Simulation summary

[HSE06+D3(BJ)] Sn3PbO8 (Immm) (remark: doubtful: it includes the strain energy of another functional's geometry): energy relative to the composition-weighted average of PbO2 and SnO2 in their P42/mnm forms = 12.48 meV atom⁻¹